Simulation summary

the Mo adatom on Al/Mo-terminated A15 Mo3Al(100), ideal cut, lowest-energy termination by RPBE + transition-state theory with r²SCAN vibrations (remark: the same calculation in r2SCAN missed its lab check on pure metals' adatoms; a lower path may exist; this ideal face wouldn't be stable in equilibrium) -> log10 of the defect's own diffusion coefficient in cm²/s at 300 °C (along the faster of two perpendicular surface axes) -20.3, log10 of the surface mass-transport diffusivity δD in cm³/s at 100 °C (along the faster of two perpendicular surface axes, stoichiometric crystal) -46.3, log10 of the surface mass-transport diffusivity δD in cm³/s at 300 °C (along the faster of two perpendicular surface axes, stoichiometric crystal) -33.7, log10 of the surface mass-transport diffusivity δD in cm³/s at 400 °C (along the faster of two perpendicular surface axes, stoichiometric crystal) -30.2